Simulation summary

Crystal; Symmetry; Method; Remark; Result; expt.
LaAlSi; P63/mmc; DFT-PBEsol; -; resistivity of a square wire of width 8 nm at 300 K 62.8 uOhm cm; -
Ti3B4; Immm; DFT-PBEsol; -; PBEsol temperature derivative of pressure at constant volume and 300 K 3.74 MPa/K; -
YPdGa2; Cmcm; DFT (r2SCAN); -; E_form -0.86 eV/atom; -
MgIn(CN2)N; R3m; DFT (r2SCAN); -; net magnetic moment μ 0.00 Bohr magnetons per atom; -
beta-ZrSi; Cmcm; DFT (r2SCAN); -; "crystal density 5.62 g/cm3; decomposition energy (negative if stable) -103 meV atom⁻¹; cohesive energy 6.16 eV/atom; DOS at the Fermi level 0.24 per eV per atom"; ZrSi (orthorhombic): density = 5.66 g/cm³
YbRuH3; Pm-3m; DFT (r2SCAN); the magnetic order is undecided; net magnetic moment μ 0.04 Bohr magnetons per atom; -
PrAu2Si2; I4/mmm; PBEsol, harmonic; -; "ω_max (PBEsol phonons) 433 cm^-1; GGA-PBEsol frequency of the leading phonon instability (negative, 0 if absent) 0 cm^-1; PBEsol frequency of the lowest zone-center optical mode (imaginary given as negative) 64 cm^-1; PBEsol gold phonon band center 78 cm^-1; PBEsol rms displacement of Au along one axis at 298 K 0.093 angstrom; PBEsol rms displacement of Au along one axis at 0 K 0.0354 angstrom"; -
ThBeSi; P63/mmc; PBEsol with the coupling to phonons; -; Sommerfeld constant γ 1.43 mJ/(mol K²); -